H-terminated Si(100)-(2×1) with one H per dimer atom, reaction Si-H* + AlEt3 → Si-AlEt2* + C2H6 (ligand exchange on a hydrogen-ended surface), slab model with a 1.18 nm² lateral cell | ωB97M-V//r2SCAN+rVV10 with a CCSD(T) cluster correction (remark: not checked against measurements) | adsorption energy before reaction (negative if bound): -0.77 eV | reaction energy (from the separated reactants to the separated products): -0.97 eV | reaction energy (from the separated reactants to the adsorbed products, before desorption): -1.25 eV | desorption energy of the gaseous product: 0.27 eV